| crystal | space group | functional | density ρ [g/cc] | mean nearest-neighbor separation [Å] | lattice constant a [Å] | b [Å] | cell parameter along the c axis [Å] | avg. distance from Mo to its 6 NNs [Å] |
|---|---|---|---|---|---|---|---|---|
| TiZrMo2O8 | C222 | PBEsol | 4.994 | 1.969 | 5.474 | 10.19 | 5.474 | 2.010 |